| crystal | space group | system | functional | remark | electronic DOS in a window of about ±0.2 eV centered on the Fermi energy [states/eV per atom] |
|---|---|---|---|---|---|
| PtSi2Zr | #31 | - | r²SCAN | - | 0.264 |
| STaTe | #160 | atomically thin sheet, 3-layer | PBE+D3(BJ) | - | 0.738 |
| Rh (metallic rhodium) | - | film with its surfaces parallel to the (111) planes, ≈11 Å thick, Rh → Ir substitution at the outermost Rh sites | LDA | - | 1.326 |
| Al2NiTa(1 0 0) surface | #119 | 3.8 Å thick | PBE | doubtful | 0.535 |
| AuCuSn2 | Imm2 | (010) surface, 10.5 Å film | PBE | - | 0.559 |
| AuInSn2 | - | film with its surfaces parallel to the (110) planes, ~7 Å thick, indexed on the ordered crystal's axes | PBEsol | doubtful | 0.514 |
| rhombohedral molybdenum diboride(11-20) surface | - | 9.1 Å thick | PBE | - | 0.443 |
| As2CuSn(1 1 0) surface | #122 | 4.1 Å thick | RPBE | - | 0.732 |